Simulation summary

1. freestanding (011)-oriented antipolar Pbca Hf₀.₅Zr₀.₅O₂ thin film with a thickness of 7 cation layers, pristine surface, alternating planes of hafnium and zirconium, indexed using lattice parameters 10.0, 5.2 and 5.1 Å: PBEsol on r2SCAN+rVV10 geometries (remark: not checked against measurements) surface energy per unit area (mean of both faces) 1.7 J/m^2, relative energy ΔE referenced to monoclinic P21/c bulk 594.5 meV per cation, bulk energy difference ΔE, parent phase minus monoclinic (P21/c) phase 40.9 meV per cation, absolute vacuum-level difference between the two surfaces 0.03 eV
2. m-ZrO₂ (1̄11) slab in vacuum (P21/c, 5 cation layers), 5 H₂O(ads) per side per cell, cell area 44 Å²: LDA on r2SCAN+rVV10 geometries (remark: the same calculation in r2SCAN+rVV10 missed its lab check) surface energy per unit area (mean of both faces, relative to the crystal and free H2O at 0 K) -1.3 J/m^2, [E(slab + n H₂O) − E(bare slab) − n E(H₂O)]/n -1.417 eV
3. a free-standing (100) film of 6 cation layers cut from antipolar orthorhombic (Pbca) HfO2, indexed on a 10.0 × 5.2 × 5.0 Å cell, with 1 × (O replaced by 2 F) on each face per 26 Å² cell: HSE06 on r2SCAN+rVV10 geometries (remark: not checked against measurements) surface energy per unit area (mean of both faces, relative to the crystal and free HF and H2O at 0 K) 0.4 J/m^2, excess energy over the bulk monoclinic (P21/c) polymorph and free HF and H₂O molecules at 0 K 173.8 meV per cation, bulk energy difference ΔE, parent phase minus monoclinic (P21/c) phase 57.8 meV per cation, oxygen-to-fluorine substitution energy of the bare film per O replaced by 2 F (reactant HF, byproduct H₂O, negative if favorable) -2.506 eV, absolute vacuum-level difference between the two surfaces 0.00 eV, shift in bulk-based ionization potential from the bare-slab value (averaged over both surfaces) 1.33 eV